DFT results

We ran r²SCAN+rVV10 on monoclinic CdSnSbAs [Cc, #9] and found that its shear modulus is 22.4 GPa, its Young's modulus is 58.7 GPa, its Poisson ratio is 0.31, its density is 5.72 g/cm³, its hydrostatic bulk modulus is 50.6 GPa and its universal anisotropy index is 0.73.